DFT results

transition-state theory on r2SCAN+rVV10 (no better than guessing on published processes) gives the initial uptake of tricarbonyl(trimethylenemethane)ruthenium after the inhibitor butanal (100 Pa; a full layer wherever it stays) on clean Ru(0001) versus OH/NH-terminated β-Si3N4(0001) (6.0 and 6.0 nm⁻², respectively) (precursor partial pressure 10 Pa) (remark: this method missed its lab check on sticking probabilities; first steps on ideal surfaces, not a film's selectivity; the slab has a lower form; this approach missed its lab check on selectivity; uptake on Ru(0001) may be too high; uptake on hydroxylated Si3N4 may be too low) an orders of magnitude in uptake-rate ratio, Ru(0001) over hydroxylated Si3N4, at 150 °C of 3.7 and an orders of magnitude in uptake-rate ratio, Ru(0001) over hydroxylated Si3N4, at 250 °C of 3.8.